Computed values

Ba2Sr2Cu3CoO12 [Pm, No. 6] | r2SCAN | electrons per atom (filled shells, Ba 5p): 5.9 | band centre from the Fermi level (filled shells, Ba 5p): -9.78 eV | electrons per atom (filled shells, Cu 3d): 9.0 | band centre from the Fermi level (filled shells, Cu 3d): -3.26 eV | electrons per atom (filled shells, Co 3d): 6.8 | band centre from the Fermi level (filled shells, Co 3d): -4.50 eV
CsAuSiH6 [P1, No. 1] | r2SCAN | electrons per atom (filled shells, H 1s): 1.2 | band centre from the valence band top (filled shells, H 1s): -2.89 eV
La5B4N9 [Pbcm] | r2SCAN | electrons per atom (filled shells, La 5d): 1.3 | band centre from the valence band top (filled shells, La 5d): -2.67 eV | electrons per atom (filled shells, La 4f): 0.2 | band centre from the valence band top (filled shells, La 4f): -1.77 eV | electrons per atom (filled shells, B 2p): 1.2 | band centre from the valence band top (filled shells, B 2p): -4.47 eV
Sc2Zn3Ga [Pmm2] | r2SCAN | electrons per atom (filled shells, Ga 4p): 3.0 | band centre from the Fermi level (filled shells, Ga 4p): -2.75 eV
Ag4Ru6O19 [I23] | r2SCAN | electrons per atom (filled shells, Ag 4d): 9.7 | band centre from the Fermi level (filled shells, Ag 4d): -2.24 eV | electrons per atom (filled shells, Ru 4d): 5.6 | band centre from the Fermi level (filled shells, Ru 4d): -4.49 eV | electrons per atom (filled shells, O 2p): 4.8 | band centre from the Fermi level (filled shells, O 2p): -3.71 eV
Y2Co3Ge4 [Cmce, No. 64] | r2SCAN | electrons per atom (filled shells, Ge 4p): 2.9 | band centre from the Fermi level (filled shells, Ge 4p): -3.35 eV
Ba2Pd3AgGe4 [P-4m2, No. 115] | r2SCAN | electrons per atom (filled shells, Ba 5p): 6.0 | band centre from the Fermi level (filled shells, Ba 5p): -13.18 eV | electrons per atom (filled shells, Pd 4d): 9.3 | band centre from the Fermi level (filled shells, Pd 4d): -3.23 eV | electrons per atom (filled shells, Ag 4d): 9.7 | band centre from the Fermi level (filled shells, Ag 4d): -5.24 eV
BaInAmO4 [P21/c, No. 14] | r2SCAN | electrons per atom (filled shells, Am 6d): 1.2 | band centre from the valence band top (filled shells, Am 6d): -4.16 eV | electrons per atom (filled shells, Am 5f): 6.2 | band centre from the valence band top (filled shells, Am 5f): -0.89 eV | electrons per atom (filled shells, O 2p): 5.0 | band centre from the valence band top (filled shells, O 2p): -3.56 eV
Ba3CeSn2O9 [P-3m1, No. 164] | r2SCAN | electrons per atom (filled shells, Ba 5p): 5.9 | band centre from the valence band top (filled shells, Ba 5p): -10.64 eV | electrons per atom (filled shells, Ce 5d): 1.6 | band centre from the valence band top (filled shells, Ce 5d): -2.46 eV | electrons per atom (filled shells, Ce 4f): 0.9 | band centre from the valence band top (filled shells, Ce 4f): -1.15 eV
Ta2NbRuPt2 [Pmma] | r2SCAN | electrons per atom (filled shells, Pt 5d): 8.8 | band centre from the Fermi level (filled shells, Pt 5d): -4.27 eV
Pd9Sn2Te [P4/mmm, No. 123] | r2SCAN | electrons per atom (filled shells, Pd 4d): 9.4 | band centre from the Fermi level (filled shells, Pd 4d): -2.93 eV | electrons per atom (filled shells, Sn 5s): 1.4 | band centre from the Fermi level (filled shells, Sn 5s): -7.92 eV | electrons per atom (filled shells, Sn 5p): 2.4 | band centre from the Fermi level (filled shells, Sn 5p): -4.52 eV
La2Ni2Zn [C2/c, No. 15] | r2SCAN | electrons per atom (filled shells, La 5d): 2.6 | band centre from the Fermi level (filled shells, La 5d): -2.07 eV | electrons per atom (filled shells, La 4f): 0.2 | band centre from the Fermi level (filled shells, La 4f): -1.53 eV | electrons per atom (filled shells, Ni 3d): 8.9 | band centre from the Fermi level (filled shells, Ni 3d): -1.85 eV
LaZnSb [P3m1, No. 156] | r2SCAN+rVV10 | electrons per atom (filled shells, La 5d): 2.5 | band centre from the Fermi level (filled shells, La 5d): -2.56 eV | electrons per atom (filled shells, La 4f): 0.2 | band centre from the Fermi level (filled shells, La 4f): -2.05 eV | electrons per atom (filled shells, Zn 3d): 9.9 | band centre from the Fermi level (filled shells, Zn 3d): -8.09 eV
Rb2NaMg2H7 [I4/mmm, No. 139] | r2SCAN | electrons per atom (filled shells, Rb 4p): 6.0 | band centre from the valence band top (filled shells, Rb 4p): -10.51 eV | electrons per atom (filled shells, H 1s): 1.7 | band centre from the valence band top (filled shells, H 1s): -1.65 eV
Rb3TlNp2Se6 [C2/m, No. 12] | r2SCAN+rVV10 | electrons per atom (filled shells, Rb 4p): 6.0 | band centre from the valence band top (filled shells, Rb 4p): -11.10 eV | electrons per atom (filled shells, Tl 6s): 1.9 | band centre from the valence band top (filled shells, Tl 6s): -4.09 eV | electrons per atom (filled shells, Tl 6p): 1.1 | electrons per atom (filled shells, Np 6d): 2.3
Ca3Ni8Pt [R-3m, No. 166] | r2SCAN | electrons per atom (filled shells, Ni 3d): 8.9 | band centre from the Fermi level (filled shells, Ni 3d): -1.80 eV | electrons per atom (filled shells, Pt 5d): 9.3 | band centre from the Fermi level (filled shells, Pt 5d): -3.59 eV
Sr2Cu6P3 [P-62m, No. 189] | r2SCAN | electrons per atom (filled shells, Cu 3d): 9.8 | band centre from the Fermi level (filled shells, Cu 3d): -3.04 eV | electrons per atom (filled shells, P 3p): 4.5 | band centre from the Fermi level (filled shells, P 3p): -3.39 eV
RbCr2RhO8 [C2/m, No. 12] | r2SCAN | electrons per atom (filled shells, O 2p): 4.7 | band centre from the valence band top (filled shells, O 2p): -3.69 eV
La3RhAl [C2/m, No. 12] | r2SCAN | electrons per atom (filled shells, Al 3p): 2.1 | band centre from the Fermi level (filled shells, Al 3p): -1.62 eV
C17H15NS [P21, No. 4] | r2SCAN+rVV10 | electrons per atom (filled shells, S 3p): 3.8 | band centre from the valence band top (filled shells, S 3p): -3.90 eV
La3Zr7Ir4 [C2/m, No. 12] | r2SCAN | electrons per atom (filled shells, La 5d): 2.3 | band centre from the Fermi level (filled shells, La 5d): -1.91 eV | electrons per atom (filled shells, La 4f): 0.2 | band centre from the Fermi level (filled shells, La 4f): -1.63 eV | electrons per atom (filled shells, Zr 4d): 3.0 | band centre from the Fermi level (filled shells, Zr 4d): -1.96 eV
Cm2O2S [P-3m1, No. 164] | r2SCAN | electrons per atom (filled shells, Cm 6d): 1.4 | band centre from the valence band top (filled shells, Cm 6d): -3.07 eV | electrons per atom (filled shells, Cm 5f): 7.1 | band centre from the valence band top (filled shells, Cm 5f): -1.31 eV | electrons per atom (filled shells, O 2p): 4.8 | band centre from the valence band top (filled shells, O 2p): -2.94 eV
LaMg8Ni4 [I4/mmm, No. 139] | r2SCAN | electrons per atom (filled shells, La 5d): 3.1 | band centre from the Fermi level (filled shells, La 5d): -1.67 eV | electrons per atom (filled shells, La 4f): 0.1 | band centre from the Fermi level (filled shells, La 4f): -1.35 eV | electrons per atom (filled shells, Ni 3d): 9.1 | band centre from the Fermi level (filled shells, Ni 3d): -1.41 eV
TaMnIrGa [F-43m, No. 216] | r2SCAN | electrons per atom (filled shells, Ta 5d): 3.9 | band centre from the valence band top (filled shells, Ta 5d): -3.80 eV | electrons per atom (filled shells, Mn 3d): 6.1 | band centre from the valence band top (filled shells, Mn 3d): -1.59 eV | electrons per atom (filled shells, Ir 5d): 7.9 | band centre from the valence band top (filled shells, Ir 5d): -4.30 eV
ordered Ba0.625Sr0.125Ca0.25 [Pmc21, No. 26] | r2SCAN | electrons per atom (filled shells, Ba 5p): 6.0 | band centre from the Fermi level (filled shells, Ba 5p): -14.60 eV
TlBrF2 [C2/m, No. 12] | r2SCAN+rVV10 | electrons per atom (filled shells, Tl 6s): 0.8 | band centre from the valence band top (filled shells, Tl 6s): -5.45 eV | electrons per atom (filled shells, Tl 6p): 0.7 | band centre from the valence band top (filled shells, Tl 6p): -2.94 eV | electrons per atom (filled shells, Br 4p): 5.1 | band centre from the valence band top (filled shells, Br 4p): -1.30 eV
Zr2Cr4Co3C3 [C2/c] | r2SCAN | electrons per atom (filled shells, Zr 4d): 3.0 | band centre from the Fermi level (filled shells, Zr 4d): -3.06 eV | electrons per atom (filled shells, Cr 3d): 5.1 | band centre from the Fermi level (filled shells, Cr 3d): -2.53 eV | electrons per atom (filled shells, Co 3d): 7.7 | band centre from the Fermi level (filled shells, Co 3d): -2.52 eV
La3Ag4Si4 [Immm] | r2SCAN | electrons per atom (filled shells, La 5d): 2.2 | band centre from the Fermi level (filled shells, La 5d): -2.40 eV | electrons per atom (filled shells, La 4f): 0.2 | band centre from the Fermi level (filled shells, La 4f): -1.80 eV | electrons per atom (filled shells, Ag 4d): 9.7 | band centre from the Fermi level (filled shells, Ag 4d): -5.10 eV
LaPdAuSn2 [P21/m, No. 11] | r2SCAN | electrons per atom (filled shells, Au 5d): 9.6 | band centre from the Fermi level (filled shells, Au 5d): -4.93 eV | electrons per atom (filled shells, Sn 5s): 1.4 | band centre from the Fermi level (filled shells, Sn 5s): -7.73 eV | electrons per atom (filled shells, Sn 5p): 2.8 | band centre from the Fermi level (filled shells, Sn 5p): -3.02 eV
C14H15NO3 [P21, No. 4] | r2SCAN+rVV10 | electrons per atom (filled shells, N 2p): 3.6 | band centre from the valence band top (filled shells, N 2p): -4.51 eV
C13H12N4O2 [P-1, No. 2] | r2SCAN+rVV10 | electrons per atom (filled shells, N 2p): 3.3 | band centre from the valence band top (filled shells, N 2p): -5.16 eV
Pd3Pt6Ag [P-3m1, No. 164] | r2SCAN | electrons per atom (filled shells, Pd 4d): 9.2 | band centre from the Fermi level (filled shells, Pd 4d): -2.65 eV | electrons per atom (filled shells, Pt 5d): 8.9 | band centre from the Fermi level (filled shells, Pt 5d): -3.22 eV | electrons per atom (filled shells, Ag 4d): 9.8 | band centre from the Fermi level (filled shells, Ag 4d): -4.46 eV